First-principles data

monoclinic YGeTe₃ [P2₁/m, no. 11], (102) slab by r2SCAN (remark: perhaps lowered by a distortion) -> surface energy per unit area 0.13 J m⁻²
ZnIn2GeN4 [Pmn21], (230) surface by r²SCAN+rVV10 -> surface energy per unit area 1.76 J m⁻²
tetragonal BaCo₂P₂ [I4/mmm, no. 139], (105) slab by r2SCAN -> surface energy per unit area 0.97 J m⁻²
tetragonal Ga₄GeAs₂S [I4̄2m, no. 121], (110) slab by r²SCAN+rVV10 -> surface energy per unit area 0.83 J m⁻²
tetragonal Nb₂OF₅ [I4/mmm, no. 139], (110) slab by r2SCAN -> surface energy per unit area 0.57 J m⁻²
Y2In [Pnma], (013) surface by r2SCAN -> surface energy per unit area 0.99 J m⁻²
cubic CaCd₃S₄ [P4̄3m, no. 215], (100) slab by r²SCAN+rVV10 -> surface energy per unit area 0.72 J m⁻²
tetragonal Pd₂Sb [I4/mmm, no. 139], (211) slab by r2SCAN (remark: perhaps lowered by a distortion) -> surface energy per unit area 0.86 J m⁻²
rhombohedral BiSc₃Te₂ [R3̄m, no. 166], (011̄5) slab by r²SCAN+rVV10 -> surface energy per unit area 0.84 J m⁻²
orthorhombic Ca₂Au₂Bi [Cmmm, no. 65], (010) slab by r²SCAN+rVV10 -> surface energy per unit area 0.82 J m⁻²
monoclinic Tb₂MgIr₂ [C2/c, no. 15], (111̄) slab by r2SCAN -> surface energy per unit area 1.27 J m⁻²
orthorhombic BaErCuS₃ [Cmcm, no. 63], (130) slab by r²SCAN+rVV10 -> surface energy per unit area 0.66 J m⁻²
hexagonal Mg₂In [P6̄2m, no. 189], (202̄1) slab by r2SCAN -> surface energy per unit area 0.67 J m⁻²
orthorhombic InAl₂N₃ [Cmc2₁, no. 36], (100) slab by r2SCAN -> surface energy per unit area 2.03 J m⁻²
triclinic ZnPt₇(SO₄)₈ [P1̄, no. 2], (120) slab by r2SCAN (remark: perhaps lowered by a distortion) -> surface energy per unit area 0.71 J m⁻²
cubic Ga₃AlP₄ [P4̄3m, no. 215], (110) slab by r2SCAN -> surface energy per unit area 0.95 J m⁻²